Simulation summary

Crystal  System  Functional  Remark  NQCC C_Q for Ga-71 [MHz]  Electric-field-gradient (EFG) asymmetry η
amorphous InGaZnO4 of low density (5.24 g/cm³)  Ga atom (bonded to 5 O; 2.68 Å from the defect) at an O vacancy (charge +2; the missing O was bonded to 2 Ga and 1 Zn; nearest metals Zn at 2.3 Å, Ga at 2.5 Å, Ga at 2.7 Å, In at 3.3 Å and Ga at 3.8 Å)  r2SCAN  such values missed their lab check; a learned potential made the glass; includes a lasting rearrangement of the glass  24.8  0.64